Computed values

formula	space group	system	method	remark	result
gas-phase dissociative electron attachment e⁻ + Cu(acac)(PMe3) → Cu(acac)⁻ + PMe3	-	acac: acetylacetonato	ωB97M-V//ωB97X-D3(BJ)	not checked against measurements	thermodynamic energy threshold E$_{thr}$ at 0 K 1.44 eV
gaseous CF3NF2	-	name: pentafluoromethylamine	G0W0@ωB97X-D3(BJ)//ωB97X-D3(BJ)	-	negative of the energy of occupied level 1 relative to vacuum, counted from the highest, degenerate levels grouped 12.8 eV; negative of the energy of occupied level 2 relative to vacuum, counted from the highest, degenerate levels grouped 16.0 eV; negative of the energy of occupied level 3 relative to vacuum, counted from the highest, degenerate levels grouped 16.6 eV; negative of the energy of occupied level 4 relative to vacuum, counted from the highest, degenerate levels grouped 17.0 eV; negative of the energy of occupied level 5 relative to vacuum, counted from the highest, degenerate levels grouped 17.4 eV; negative of the energy of occupied level 6 relative to vacuum, counted from the highest, degenerate levels grouped 18.0 eV
amorphous ternary oxide containing indium and gallium in a mole ratio of 1 to 5	-	Ga atom (bonded to 5 O; 2.34 Å from the defect) at interstitial H (charge +1; as a hydroxyl; nearest metals Ga at 2.3 Å, Ga at 2.5 Å, Ga at 2.7 Å, In at 2.9 Å and In at 3.1 Å)	LAK on r2SCAN geometries	such values missed their lab check; a learned potential made the glass	⁷¹Ga NMR quadrupolar coupling parameter C_Q -11.6 MHz
thermal ALD of Rh on Rh(100) from Rh(C2H4)2Cp, then CH3OH	-	doses: 10 Pa for 2 s then 100 Pa for 10 s, with 5 s purges	a mean-field microkinetic model on RPBE//rev-vdW-DF2 (worse than guessing on published processes)	this model missed its lab check; the precursor already loosens a ligand as it lands; the model has no sink for the precursor's carbon, so any that stays limits growth; saturation is unsure, as dense layers rebuild the surface; no growth of Rh, with solid C favoured; that may be false, as this functional puts deposition too far uphill	net growth per cycle of rhodium at a deposition temperature of 100 °C 0.00 atoms/nm²; net growth per cycle of rhodium at a deposition temperature of 200 °C 0.00 atoms/nm²; net growth per cycle of rhodium at a deposition temperature of 300 °C 0.00 atoms/nm²; net growth per cycle of rhodium at a deposition temperature of 400 °C 0.00 atoms/nm²
ordered Hf$_{0.5}$Zr$_{0.5}$O$_{2}$	Pc, no. 7	N–W defect pair (N$_\text{O}$–W$_\text{Hf}$), polar orthorhombic phase, Hf and Zr in alternate (001) planes, charge -1, spin 1, on the O site with 2 Hf and 2 Zr at a mean 2.19 Å, about C1 symmetry, nucleus: Zr with 7 O at 2.04 to 2.25 Å, 3.44 Å from the atom with the most spin	DD-PBE0 on HSE06 geometries	hardly checked against measurements for such a metal; the isotropic part lacks core polarization	Zr-91 spin-dipolar hyperfine constant A$_{dip}$ (A∥ = A$_{iso}$ + 2A_dip) -0.29 MHz
cluster of 6 Sb atoms on a single layer of 1T-PtSe$_{2}$	-	adsorption only, no surface reaction	rev-vdW-DF2	the same calculation in r2SCAN+rVV10 missed its lab check; the flat form isn't level	E(heaped or upright) − E(flat-lying) -1.55 eV
Al (aluminum)	Fm-3m, no. 225	Ru-F complex (substitutional Ru and off-center substitutional F on two Al sites), 108-atom host supercell	RPBE on rescaled r2SCAN geometries	not checked against measurements; may include binding to the vacancy beside F; may not be converged with the k-mesh; only an order of magnitude, with no vibrational entropy	base-10 logarithm of the mass-action constant for pair formation at 100 °C (dilute solution, concentrations per host atom) 2.0; base-10 logarithm of the mass-action constant for pair formation at 400 °C (dilute solution, concentrations per host atom) 1.4
bare GaN(10-10)	-	surface N atom (bonded to H and 3 Ga; level with the adsorbate-free surface's top heavy atom) beside reacted HCOOH (split into CHO2 (on Ga) and H (on N)), coverage 1.01 per nm²	HSE06 ΔSCF on r2SCAN+rVV10 geometries	its lab check passed, but had no case like this; other products may be lower	binding energy E$_{b}$ of the nitrogen 1s level with respect to the vacuum level of the surface without adsorbates (calibrated to one measured line) 403.15 eV; E$_{B}$(N 1s) − E$_{B}$(substrate N 1s) 1.36 eV
gaseous Mg(EtCp)(NH2)	-	name: amido(ethylcyclopentadienyl)magnesium	G0W0@ωB97X-D3(BJ)//ωB97X-D3(BJ)	not checked against measurements	negative of the energy of occupied level 20 relative to vacuum, counted from the highest, degenerate levels grouped 26.9 eV
gaseous ZrC20H40O5, the monomer of Zr2(thd)2(OiPr)6	-	from the crystal with space group P-1, 1 formula unit per primitive cell, an ordered model of a disordered crystal	rev-vdW-DF2	-	lowest harmonic vibrational wavenumber 6 cm-1
reaction HI* → H* + I* on Ru(0001) precovered with 2.5 acac per nm²	-	1.59 nm² cell, acac: acetylacetonate	rev-vdW-DF2	the layer rearranges into a higher form than its reference, and a lower one may exist; a lower path, on which other bonds change too, may exist; the saddle is mainly another motion than the bond's breaking	breaking I-H bond distance at the TS 1.76 Å; absolute value of the transition-state imaginary frequency, frozen slab 600 cm-1; net atomic Bader charges summed over the adsorbate in the transition state 0.00 e; zero-point energy correction to the forward activation energy -0.06 eV
am-Ga$_{2}$O$_{3}$	-	O atom (bonded to 3 Ga; 2.33 Å from the defect) at an O vacancy holding two H (charge 0; as two H on metals; the missing O was bonded to 3 Ga; nearest metals Ga at 1.9 Å, Ga at 2.2 Å, Ga at 2.6 Å, Ga at 2.7 Å and Ga at 2.9 Å)	LAK on r2SCAN geometries	such values missed their lab check; a learned potential made the glass	¹⁷O C_Q 4.69 MHz